| compound | system | functional | remark | log10 of the rate of crossing the barrier in s⁻¹ (from the gas at 1 Torr, per free site, 100 °C) | log10 of the rate of crossing the barrier in s⁻¹ (from the gas at 1 Torr, per free site, 200 °C) | log10 of the rate of crossing the barrier in s⁻¹ (from the gas at 1 Torr, per free site, 300 °C) | log10 of the rate of crossing the barrier in s⁻¹ (from the gas at 1 Torr, per free site, 400 °C) | log10 of the rate constant of crossing the barrier in s⁻¹ (from the adsorbed state, 100 °C) | log10 of the rate constant of crossing the barrier in s⁻¹ (from the adsorbed state, 200 °C) |
|---|---|---|---|---|---|---|---|---|---|
| α-cristobalite SiO2(101) with 4.9 single silanols per nm² | reaction O-SnBr3* + H2O → O-SnBr2(OH)* + HBr (co-reactant's ligand exchange; following O-H* + SnBr4 → O-SnBr3* + HBr; the grafted Sn is bonded to one O of the surface), 1.63 nm² cell | transition-state theory on HSE06-D3(BJ)//r²SCAN+rVV10 | r2SCAN+rVV10 missed its lab check on barriers; the products lie above the transition state | -1.9 | -1.5 | -1.2 | -1.0 | -1.3 | 1.5 |